With PBEsol, we obtain for rubidium potassium bismuth fluoride (RbKBi2F8) (No. 12) an elastic Debye temperature of 258.5 K. Calculations on C2CaLa4Sn2Sr (No. 139) with PET-OMAD-S (machine-learned potential) (remark: doubtful: the cell and its end members may not have kept one structure) yield an energy of mixing from CaLa2CSn and SrLa2CSn in the P4/mmm structure of 0.584 meV/atom. With HSE06, we obtain for titanium oxide (Ti6O) (No. 162) (-2% biaxial strain parallel to (11-20)) a calculated band gap of 0.00 eV. With PBEsol, we obtain for YSc3C2Se2 (P3m1) (on the lattice of YSc3C2S2) a density of states within about 0.2 eV of the Fermi level of 0.103 states/eV per atom. With PET-OMat-S (machine-learned potential), we obtain for Fe5Al4Si (P4/mmm) (-3% biaxial strain in the (110) plane) a lowest optical phonon at the zone centre (negative if imaginary) of 100.2 cm⁻¹. Calculations on molybdenum arsenide (MoAs2) (No. 36) with PBEsol yield a bulk modulus of 158 GPa. With r2SCAN, we obtain for ilmenite-type MnNiO3 (R-3) a net magnetic moment of 0.20 μB per atom. In the lab, it shows a saturation moment per atom of 0.152 μB (0 K). With HSE06, we obtain for the Sc-Pt-Ni-Ga compound ScPtNiGa (No. 187) a lowest optical phonon at the zone centre (negative if imaginary) of 69.38 cm⁻¹.